Computed values

According to PBEsol on rescaled r²SCAN geometries, a free-standing 0.73 nm thick (001) film of ZrSi2 (Cmcm) (4 atomic layers) has a density of states at the Fermi level of 0.382 states/(eV atom). At the PBEsol + non-self-consistent spin-orbit coupling on rescaled r²SCAN geometries level, a freestanding (110) thin film (t = 1.12 nm) of cubic W (Im-3m) (thickness: 5 atomic layers, adsorbate: N (ordered, top side only), coverage: 7 atoms/nm²) shows a density of states at the Fermi level (per atom of the conductor) of 0.589 states/(eV atom).